Calculated properties

## Be<sub>2</sub>PAt in #122
DFT-PBEsol results
single-crystal elastic constant C13: 42.21 GPa
single-crystal elastic constant C33: 98.76 GPa
single-crystal elastic constant C44: 46.35 GPa
Poisson's ratio (Voigt–Reuss–Hill average): 0.240
v<sub>L</sub> (polycrystal): 4.407 km/s
polycrystalline shear wave velocity: 2.576 km/s